Computed values

* tetragonal SrHfO3 in I4/mcm, Nb on Hf's site: r²SCAN with HSE06 band edges (remark: The perfect crystal gains by a distortion that a defect or a carrier set off in another calculation, so it is probably unstable at 0 K, and these numbers are for the undistorted form) number of unpaired spins in charge state +1 0.00, number of unpaired spins in charge state 0 1, number of unpaired spins in charge state -1 2, number of unpaired spins in charge state -2 3
* Al$_2$Mo$_3$O$_{12}$ in Pbcn, magnesium at the aluminum position: r²SCAN with HSE06 band edges number of unpaired spins in charge state +1 0.00, number of unpaired spins in charge state 0 1, number of unpaired spins in charge state -1 0.00
* BaSr$_2$MgSi$_2$O$_8$ in P-3m1, strontium vacancy: r²SCAN with HSE06 band edges (remark: further charges may be stable) number of unpaired spins in charge state -1 1, number of unpaired spins in charge state -2 0.00
* As$_2$TeSe$_2$ in C2/m, manganese at the arsenic position, site 4i at 0.3 0 0.86: r²SCAN+rVV10 with HSE06 band edges (remark: The perfect crystal gains by a distortion that a defect or a carrier set off in another calculation, so it is probably unstable at 0 K, and these numbers are for the undistorted form) number of unpaired spins in charge state +1 3, number of unpaired spins in charge state 0 4, number of unpaired spins in charge state -1 5
* Cs$_2$Te$_2$ in Pbam, iodine at the tellurium position: r²SCAN+rVV10 with HSE06 band edges number of unpaired spins in charge state +1 0.00, number of unpaired spins in charge state 0 1, number of unpaired spins in charge state -1 0.00
* DyBi$_2$O$_4$I in P4/mmm, lead at the bismuth position: r²SCAN with HSE06 band edges number of unpaired spins in charge state +1 0.00, number of unpaired spins in charge state 0 1, number of unpaired spins in charge state -1 0.00
* SiSe$_2$ in P2$_1$/c, aluminum at the silicon position, site 4e at 0.36 0.2 0.36: r²SCAN+rVV10 with HSE06 band edges (remark: further charges may be stable) number of unpaired spins in charge state 0 1, number of unpaired spins in charge state -1 0.00
* post-titanite CaGe$_2$O$_5$, lithium at the calcium position: r²SCAN with HSE06 band edges (remark: further charges may be stable) number of unpaired spins in charge state 0 1, number of unpaired spins in charge state -1 0.00
* LiTa3O8 in C2/c, F on O's site, site 8f at 0.15 0.05 0.06: r²SCAN with HSE06 band edges (remark: further charges may be stable) number of unpaired spins in charge state +1 0.00, number of unpaired spins in charge state 0 1
* Sr$_2$ZrO$_4$ in Pbam, native oxygen interstitial: r²SCAN with HSE06 band edges (remark: further charges may be stable) number of unpaired spins in charge state +1 1, number of unpaired spins in charge state 0 0.00, number of unpaired spins in charge state -2 0.00
* SrAs in P-62m, oxygen at the arsenic position, site 4h at 1/3 2/3 0.21: r²SCAN+rVV10 with HSE06 band edges (remark: further charges may be stable) number of unpaired spins in charge state 0 1, number of unpaired spins in charge state -1 0.00
* TiO$_2$(B), chlorine at the oxygen position, site 4i at 0.13 0 0.5: r²SCAN with HSE06 band edges (remark: further charges may be stable) number of unpaired spins in charge state +1 0.00, number of unpaired spins in charge state 0 1
* Mg$_3$ZnS$_4$ in P-43m, sulfur on the zinc site: r²SCAN with HSE06 band edges number of unpaired spins in charge state +2 0.00, number of unpaired spins in charge state +1 1, number of unpaired spins in charge state 0 0.00, number of unpaired spins in charge state -1 1, number of unpaired spins in charge state -2 0.00
* orthorhombic-I HfO2 in Pbca, Ta on Hf's site: r²SCAN with HSE06 band edges number of unpaired spins in charge state +1 0.00, number of unpaired spins in charge state 0 1, number of unpaired spins in charge state -1 2
* SrLuCuS$_3$ in Cmcm, zirconium at the lutetium position: r²SCAN with HSE06 band edges (remark: further charges may be stable) number of unpaired spins in charge state +1 0.00, number of unpaired spins in charge state 0 1
* AgGeSbO$_5$ in C2/c, germanium vacancy: r²SCAN with HSE06 band edges number of unpaired spins in charge state -1 3, number of unpaired spins in charge state -2 2